First-principles data

[r²SCAN] ordered Ga0.5Al0.5Sb in C2/m, no. 12: mean distance between the antimony site and the 4 closest atoms = 2.719 Å